Simulation summary

Crystal & Symmetry & Case & Method & Remark & Result \\
\hline
Ru$_2$Si & Pnma, no. 62 & oxygen at the silicon position (OSi) & r2SCAN & not checked against measurements & formation energy relative to the most stable O site in the extreme Ru-rich limit, where a native defect has zero formation energy 0.60 eV; formation energy relative to the most stable O site in the extreme Si-rich limit, where a native defect has zero formation energy 2.09 eV; E$_f$ − E$_f$,min for O sites at mid-range chemical potentials 1.29 eV \\
clean AlN(10$\bar{1}$0) & - & C atom (bonded to 3 H and N; C-N 1.45 Å; one of 2 alike) of intact adsorbed SiH(NMe2)3, adsorbed at a surface density of 1.08 × 10¹⁴ per cm² & r2SCAN on r2SCAN+rVV10 geometries & at best metastable, as a reacted form is lower & ground-state partial charge on C from Bader analysis 0.32 e; final-state Bader charge of C, including the core-hole charge -0.73 e; screening electrons gained by the adsorbate with the core hole (Bader count, which overstates charge transfer) 0.14; difference between the highest and lowest initial-state C 1s shifts of like atoms 0.12 eV \\
otherwise clean adatom-reconstructed Si(111)-2×2 surface & - & reaction Cl* + H* → HCl(g) (recombinative desorption) at an adatom and the nearest rest atom (Ge-Cl and Ge-H), lateral cell area of 1.54 nm² & transition-state theory on rev-vdW-DF2//r2SCAN+rVV10 & r2SCAN+rVV10 missed its lab check on barriers & log₁₀ of the first-order rate constant for barrier crossing at 400 °C, in s⁻¹ 1.2; log₁₀ of the first-order rate constant for barrier crossing at 600 °C, in s⁻¹ 4.0; log₁₀ of the first-order rate constant for barrier crossing at 800 °C, in s⁻¹ 5.8; log₁₀ of the first-order rate constant for barrier crossing at 1000 °C, in s⁻¹ 7.0 \\
amorphous Al2O3 with 7.2 OH per nm² & - & B atom (bonded to 3 F, and to O of the surface) of intact adsorbed BF3, coverage 0.90 per nm² & HSE06 ΔSCF on r2SCAN+rVV10 geometries & not checked against measurements; one small patch, and a learned potential made the glass; the surface is metastable, as it has a lower form; a bond of the surface opens & XPS chemical shift of B 1s vs. B bonded to 3 F in BF$_3$(g) -3.28 eV \\
O-deficient, Ca-doped monoclinic ZrO$_2$ (P21/c), 6.25% of cation sites holding Ca and 3.12% of O sites empty for charge neutrality & - & unstressed, disorder represented by a single Zr$_{30}$Ca$_2$O$_{62}$ quasirandom cell & PBEsol & not checked against measurements & tr(ε$_∞$)/3 5.14 \\
tantalum(IV) carbide (TaC) & Fm$\bar{3}$m, no. 225 & Mo randomly substituted for Ta, 6% of Ta sites, equivalent to 2.9 per 100 total lattice sites & PBEsol & - & d$_{min}$(Mo–Mo) 2.92 angstrom; closest Mo···Ta contact 3.01 angstrom; closest Mo···C contact 2.14 angstrom; d$_{min}$(Ta–Ta) 3.07 angstrom; closest Ta···C contact 2.16 angstrom; d$_{min}$(C–C) 3.09 angstrom \\
amorphous InGaZnO$_4$ quenched at 270 K/ps & - & O atom (bonded to 1 In, 2 Ga and 1 Zn; 3.56 Å from the defect) at an O vacancy holding two H (charge +2; as one H on metal and a hydroxyl; the missing O was bonded to 1 In, 1 Ga and 2 Zn; nearest metals Ga at 1.8 Å, In at 2.1 Å, Zn at 2.4 Å, Zn at 2.5 Å and In at 3.5 Å) & r2SCAN & such values missed their lab check; a learned potential made the glass & ¹⁷O quadrupolar coupling constant C_Q 4.63 MHz; asymmetry η$_Q$ of the quadrupole coupling tensor 0.34 \\
amorphous Si$_3$N$_4$ with surface densities of 4.3 NH$_2$ and 4.3 NH per nm² & - & dichlorobis(cyclopentadienyl)hafnium adsorbed on a full inhibitor layer of acetylacetone (enol) (bound by Hacac + NH2* → C5H7O2* + NH3; 3.4 per nm²), slab cell with a surface area of 1.16 nm² & r2SCAN+rVV10 & not checked against measurements; one patch of a glass that a learned potential made; the slab has a lower form & energy change on adsorption of the intact molecule (negative if bound) -0.73 eV \\
gas-phase reaction CH3CH2OH + cyclo[OSiH2OSiH2OSiH2OSiH2] → CH3CH2OSiH2OSiH2OSiH2OSiH2OH & - & second reactant: a molecular model of a siloxane ring of four Si; surface modeled: silica & transition-state theory with Eckart tunneling on PBE0-D3(BJ)//ωB97X-D3(BJ) & not checked against measurements & base-10 logarithm of the limiting high-pressure rate constant k$_∞$ in cm³ molecule⁻¹ s⁻¹ at 100 °C -27.1; base-10 logarithm of the limiting high-pressure rate constant k$_∞$ in cm³ molecule⁻¹ s⁻¹ at 200 °C -24.6; base-10 logarithm of the limiting high-pressure rate constant k$_∞$ in cm³ molecule⁻¹ s⁻¹ at 300 °C -22.9; base-10 logarithm of the limiting high-pressure rate constant k$_∞$ in cm³ molecule⁻¹ s⁻¹ at 400 °C -21.7 \\
peroxide O-O bond arising from self-trapping of holes (net charge +2) in the amorphous In$_2$O$_3$ network & - & localized within a few Å of a VBM O site, initial d(O–In) = 2.14, 2.21, 2.31, 2.31 Å & HISS & a learned potential made the glass; not checked against measurements, and a related check on crystals missed; one site in one model & transition level ε(2+/0) measured down from the CBM 1.51 eV; transition level ε(2+/0) measured from the VBM 1.35 eV \\
non-crystalline In-Ga oxide of metal composition In:Ga = 1:5 & - & O atom (bonded to 3 Ga at 1.83 to 2.06 Å), no defects, quench #2 & HSE06 on r2SCAN geometries & such values missed their lab check; a learned potential made the glass & ¹⁷O quadrupolar coupling constant C_Q 5.79 MHz \\
an isolated pair of neutral Rb and Sb atoms & - & lowest electronic state found, the interaction energy over the bare nuclei's repulsion & scalar-relativistic r2SCAN & not checked against measurements & ratio of the interatomic potential to the unscreened nuclear Coulomb repulsion at 2.2 Å 0.000243; ratio of the interatomic potential to the unscreened nuclear Coulomb repulsion at 2.4 Å 0.000124; ratio of the interatomic potential to the unscreened nuclear Coulomb repulsion at 2.6 Å 1.48e-05; ratio of the interatomic potential to the unscreened nuclear Coulomb repulsion at 2.8 Å -5.27e-05; ratio of the interatomic potential to the unscreened nuclear Coulomb repulsion at 3 Å -9.92e-05 \\
4H-SiC & P63mc & vacancy of C next to a vacancy of Si, 4H polytype, charge -1, spin 1/2, on the quasi-cubic site of C and the quasi-cubic site of Si, about Cs symmetry, nucleus: Si with 4 C at 1.84 to 1.90 Å, 1.84 Å from the atom with the most spin & PBEsol on HSE06 geometries & a mean over unlike nuclei or directions & local spin population from Voronoi analysis 0.013 electrons \\
CaF2 & Fm-3m & H on F's site & r2SCAN with HSE06 band edges & a charge may not be stable; a further charge may be stable & q$_{min}$ (lowest stable charge state) -2 e \\
added La atom in a-TiO$_2$ & - & Fermi level at the middle of the band gap & PBEsol on r2SCAN geometries & not checked against measurements; a learned potential made the glass & charge state with the lowest formation energy 3 e \\
pristine Mo(110) surface & - & reaction F* + H* → HF (ligand's removal by adsorbed hydrogen; following HF → F* + H*), lateral cell area of 1.12 nm² & rev-vdW-DF2//r2SCAN+rVV10 & not checked against measurements & activation energy barrier (E$_a$) 1.79 eV; backward barrier from the adsorbed products 0.10 eV; maximum uphill energy along the full pathway through desorption, from any state to any later one 2.00 eV \\